polar orthorhombic (Pca21) ZrO<sub>2</sub> with Ti on 6.25% of the cation sites, (111) thin film under -2% biaxial strain, one quasirandom Zr<sub>30</sub>Ti<sub>2</sub>O<sub>64</sub> supercell / LDA (remark: not checked against measurements) / lattice constant a: 5.156 Å / lattice constant b: 4.958 Å / lattice constant c: 4.978 Å
amorphous Ga2O3, O atom (bonded to 3 Ga at 1.81 to 1.93 Å), defect-free, quenched sample 4 / r2SCAN with semicore states (remark: such values missed their lab check; a learned potential made the glass) / quadrupole coupling C_Q of ¹⁷O: 6.33 MHz
Al(C2H5)2(MeCp) adsorbed on Al/Sc-terminated Al3Sc(111) / optB88-vdW//rev-vdW-DF2 (remark: the same calculation in rev-vdW-DF2 missed its lab check) / adsorption energy (negative if bound): -1.75 eV / formation energy (against Al(s), CH4(g) and H2(g)): 7.21 eV
4H-carborundum, point defect Mn<sub>i</sub>, 4H structure, charge state +1, orientationally averaged, electron-phonon scattering not included / r2SCAN + T-matrix and Boltzmann transport (remark: this method missed its lab check on dopants that give free carriers; the defect's scattering is probably a little low) / threshold defect concentration (lowering the lattice thermal conductivity at 300 K by 10%): 7e+18 cm⁻³ / threshold defect concentration (lowering the lattice thermal conductivity at 300 K by 50%): 1.1e+20 cm⁻³
dissociative attachment process e + CHClBrI → Cl + CHBrI⁻ in the gas phase / CCSD(T)//ωB97X-D3(BJ) (remark: not checked against measurements) / thermochemical threshold energy at 0 K: 1.27 eV
amorphous Ga-Zn-O with Ga:Zn = 1:1, O atom (neighbours Ga at 1.87 Å (which has 4 O), Ga at 1.89 Å (3 O), Ga at 1.93 Å (4 O); 2.81 Å from the defect) at an O vacancy (charge +1; the missing O was bonded to 2 Ga and 1 Zn; nearest metals Ga at 1.8 Å, Zn at 2.1 Å, Ga at 2.6 Å, Zn at 3.2 Å and Ga at 3.5 Å) / HSE06 on r2SCAN geometries (remark: not checked against measurements; a learned potential made the glass; this form is never the stable one in HSE06) / isotropic ¹⁷O hyperfine coupling: -58.8 MHz / principal ¹⁷O hyperfine value (smallest in size): -50.4 MHz / principal ¹⁷O hyperfine value (middle in size): -50.9 MHz / principal ¹⁷O hyperfine value (largest in size): -75.0 MHz
H interstitial in amorphous In-Ga-O (In:Ga = 2:1), 180-atom cell, configuration 4 / HSE06 (relaxed in HSE06) (remark: a learned potential made the glass; the activation energy is too high, to judge by measurements) / long-range migration barrier from the deepest site (charge +1): 1.22 eV
Mo(NtBu)2(NMe2)2 adsorbed on bare Mo(110), molecular adsorption, coverage 0.65 nm⁻² / rev-vdW-DF2 (remark: the same calculation in r2SCAN+rVV10 missed its lab check; at best metastable, as a reacted form is lower in r2SCAN+rVV10) / adsorption energy (negative if bound): -4.69 eV
V2GaC (P63/mmc) / RPBE (remark: not checked against measurements) / product ρλ of resistivity and mean free path (constant mean free path, along a): 10.5 ×10⁻¹⁶ Ω m² / product ρλ of resistivity and mean free path (constant mean free path, along c): 18.1 ×10⁻¹⁶ Ω m² / product ρλ of resistivity and mean free path (constant mean free path, averaged over directions): 12.2 ×10⁻¹⁶ Ω m²
indium monophosphide, point defect Mn<sub>i</sub>, Δμ<sub>i</sub> = 0 for all elements, relative to the elemental phases / r2SCAN+rVV10 with HSE06 band edges (remark: a lower state may be missing; not checked against measurements) / formation energy with Fermi level in mid gap: 0.55 eV / most stable charge with Fermi level in mid gap: 2 e
extra Al atom in ordinary-density amorphous SiO<sub>2</sub> built by bond switching, q = 0, mean over supercells / r2SCAN+rVV10 on r2SCAN geometries (remark: not checked against measurements; the glass is a bond-switching model) / barrier to migrate 10 Å from its lowest site: 2.63 eV
the gas-phase dissociative ionization e⁻ + InF(OH)2 → In(OH)2⁺ + F + 2 e⁻ / PBE0-D3(BJ)//ωB97X-D3(BJ) (remark: not checked against measurements) / thermochemical threshold energy at 0 K: 12.13 eV
amorphous In-Zn-O with In:Zn = 1:1, O atom (bonded to 2 In and 3 Zn at 1.97 to 2.37 Å), sample 4, generated by quenching, no defect introduced / LAK on r2SCAN geometries (remark: such values missed their lab check; a learned potential made the glass) / quadrupole coupling C_Q of ¹⁷O: -1.59 MHz
gas-phase reaction Nb(OH)5 → Nb(OH)4 + OH / ωB97M-V//PBE0-D3(BJ) (remark: not checked against measurements) / bond dissociation enthalpy at 298 K: 401.2 kJ/mol / Gibbs energy of reaction at 298 K and 1 bar: 355 kJ/mol / Gibbs energy of reaction at 500 K and 1 bar: 322 kJ/mol / Gibbs energy of reaction at 700 K and 1 bar: 289 kJ/mol
one-electron reduction of [MnCl<sub>2</sub>(H<sub>2</sub>O)<sub>4</sub>]⁺ to [MnCl<sub>2</sub>(H<sub>2</sub>O)<sub>4</sub>] in aqueous solution / PBE0-D3(BJ)/SMD//B3LYP-D4 with no outer waters and a literature proton hydration energy (remark: the same calculation in ωB97M-V/SMD missed its lab check; the method's mean absolute error on like measurements is 0.38 V) / standard reduction potential vs SHE: 1.46 V
polar orthorhombic hafnium(IV) oxide (Pca2<sub>1</sub>, No. 29), point defect Ta<sub>Hf</sub>, μ<sub>tot</sub>(q = -1) = 2 μB, μ<sub>tot</sub>(q = -2) = 1 μB / DD-r2SCAN (remark: one charge is never the lowest (negative U)) / mass-weighted displacement ΔQ between the charge states (-1/-2): 8.91 amu^½ Å / largest displacement of an atom between the charge states (-1/-2): 0.57 Å
fluorinated monoclinic ZrO2(-111), with 18.0 F per nm², top Zr atom (originally bonded to already come out onto the surface, 6.4 Å from its site, and has 6 F) carrying 1 H (the surface has 1 F fewer), in a rebuilt form of the surface, 1.33 nm² cell / r2SCAN+rVV10 (remark: includes a rearrangement of the surface; the surface has many rebuilt forms, and lower ones may exist; the surface is metastable, as it has a lower form) / Bader charge of the Zr atom: 2.74 e / outward displacement of the Zr atom: -2.73 Å / length of the Zr atom's shortest bond to the surface: 2.02 Å / number of the Zr atom's remaining bonds to the surface: 6
gas-phase dissociation InMe2(hfac)⁺ → InMe(hfac)⁺ + CH3, hfac: hexafluoroacetylacetonato / ωB97M-V//ωB97X-D3(BJ) (remark: not checked against measurements) / dissociation energy at 0 K: 0.65 eV
amorphous InGaZnO4 (cooled at 270 K/ps), Ga atom (bonded to 4 O at 1.83 to 1.92 Å), defect-free, quenched sample 4 / r²SCAN (remark: such values missed their lab check; a learned potential made the glass) / quadrupole coupling C_Q of ⁷¹Ga: 17.4 MHz / field-gradient asymmetry η: 0.71
gaseous SnH2(OMe2)⁺, doublet, cation of: (dimethyl ether)dihydridotin / ωB97X-D3(BJ) / Hirshfeld charge on the Sn atom: 0.64 e / Hirshfeld charge on each lone H on the central Sn: -0.02 e / Hirshfeld charge on the dimethyl ether ligand: 0.41 e / Hirshfeld spin population on the Sn atom: 0.74 / Hirshfeld spin population on each lone H on the central Sn: 0.1 / Hirshfeld spin population on the dimethyl ether ligand: 0.06
the gas-phase dissociative ionization e⁻ + LaCl2(NHMe) → LaCl(NHMe)⁺ + Cl + 2 e⁻ / PBE0-D3(BJ)//ωB97X-D3(BJ) (remark: not checked against measurements) / thermochemical threshold energy at 0 K: 10.60 eV
a free-standing (111) film of 5 cation layers cut from polar orthorhombic (Pca21) ZrO2, polar axis c, with 1 × (NH2⁻ added on the positive face and H⁺ added on the negative face) per 46 Å² cell / r2SCAN on r2SCAN+rVV10 geometries (remark: not checked against measurements; sensitive to the arrangement of H) / vacuum level at the polarization's positive face minus that at its negative face: 0.05 eV
Ba-alloyed SrTiO<sub>3</sub> perovskite with 3 Ba on the Sr sublattice per 4 formula units, lowest arrangement found, (001) film at -3% biaxial strain, space group P4mm, pseudocubic axes a ≤ b / LDA (remark: the same calculation in r2SCAN+rVV10 missed its lab check; for one orientation of the dopants; the cell is polar, so this may be a frozen ferroelectric's response; r2SCAN+rVV10 missed a lab check of how strain shifts anatase's soft mode; omits the quantum motion that keeps real SrTiO3 non-polar) / soft-mode frequency along a: 183 cm-1 / soft-mode frequency along b: 183 cm-1 / soft-mode frequency along c: 174 cm-1 / soft-mode share of the ionic permittivity along a: 0.20 / soft-mode share of the ionic permittivity along b: 0.20 / soft-mode share of the ionic permittivity along c: 0.40
*SiF2I2 → *SiFI2 + *F on C54-TiSi2(111) (Si-terminated) / RPBE//rev-vdW-DF2 (remark: a lower path, on which other bonds change too, may exist; only an estimate, as no saddle converged) / energy of the transition state relative to the gas-phase reactant: 1.34 eV